DFT-PBE predicts that Sc$_2$Ni$_2$SnTe [R3m, no. 160] has an enthalpy of formation of -0.80 eV atom⁻¹.
r²SCAN+rVV10 gives Ca(SH)2 [P-3m1] an enthalpy of formation of -1.05 eV atom⁻¹.